adatom of oxygen on the CoAl(110) surface terminated by a mixed aluminum–cobalt layer, most favorable site of the most weakly adsorbed atom at a surface coverage of 4.4 O atoms per nm² (3 per supercell), the rest left on the surface by rev-vdW-DF2 → frozen-host frequency of the lowest-lying of the three vibrational modes of the oxygen atom 388 1/cm, middle of three vibrational eigenfrequencies with only the O atom free to move 462 1/cm, highest of the three vibrational frequencies of O (host atoms fixed) 581 1/cm
excess oxygen atom in a-VN, begun with parallel moments, in one cell, at the most stable site, with nearby atoms V 1.92, V 1.95, V 2.00, V 2.08 Å away by GGA-PBEsol (remark: a learned potential made the glass) → O vib. freq. (lowest of 3, fixed host) 454 1/cm, rigid-host ν_vib(O) for the middle of the three modes 502 1/cm, highest of the three O vibrational frequencies with host atoms fixed 590 1/cm
subsurface O_i at the Si-terminated C49-TiSi2(021) surface, axes a < c < b, the most weakly bound atom of an adsorbed layer of 4.9 O atoms/nm² (4 per cell), with the others left on the surface, most stable site up to 2.37 Å deep by rev-vdW-DF2 (remark: the real surface would probably be partly covered by its own adatoms) → frozen-host frequency of the lowest-lying of the three vibrational modes of the oxygen atom 246 1/cm, middle of three vibrational eigenfrequencies with only the O atom free to move 480 1/cm, highest of the three vibrational frequencies of O (host atoms fixed) 555 1/cm
interstitial oxygen beneath the stepped Ir(211) surface, least strongly bound atom of the O adlayer (15.1 nm⁻², 11 per cell), lowest-energy site at a depth of up to 2.15 Å, other adatoms remaining on the surface by rev-vdW-DF2 → frozen-host frequency of the lowest-lying of the three vibrational modes of the oxygen atom 513 1/cm, middle of three vibrational eigenfrequencies with only the O atom free to move 558 1/cm, highest of the three vibrational frequencies of O (host atoms fixed) 594 1/cm
an extra O atom in amorphous Ta39Al14N47, in one cell, at the most stable site, with nearby atoms Al 1.82, Ta 2.08, Ta 2.15, Ta 2.17 Å away by r²SCAN (remark: a most stable site has a host atom moved to another place, and a lower one may have been missed; a learned potential made the glass) → O vib. freq. (lowest of 3, fixed host) 408 1/cm, rigid-host ν_vib(O) for the middle of the three modes 554 1/cm, highest of the three O vibrational frequencies with host atoms fixed 682 1/cm
interstitial O in the subsurface of Si-terminated ZrSi2(021), axes c < a < b, the most weakly bound atom of an adsorbed layer of 4.9 O atoms/nm² (3 per cell), with the others left on the surface, most stable site up to 2.58 Å deep by rev-vdW-DF2 → frozen-host frequency of the lowest-lying of the three vibrational modes of the oxygen atom 230 1/cm, middle of three vibrational eigenfrequencies with only the O atom free to move 432 1/cm, highest of the three vibrational frequencies of O (host atoms fixed) 667 1/cm
transition state for diffusion of O into the Ru/Si-terminated CsCl-type RuSi(110) surface, the weakest-bound atom of a 9.6 O atoms/nm² adlayer (7 per cell), others kept on the surface, between its most stable site within 2.15 Å below the surface and that 2.15–4.3 Å deep by rev-vdW-DF2 (remark: the layer reconstructs the surface, and other reconstructions may be lower; a whole plane shifted sideways, so it may depend on the slab's size; the saddle leads to a state with another adatom moved) → lower frequency of the two O modes orthogonal to the reaction coordinate in a rigid host 581 1/cm, higher of the two O vibrational frequencies perpendicular to the path (host atoms fixed) 657 1/cm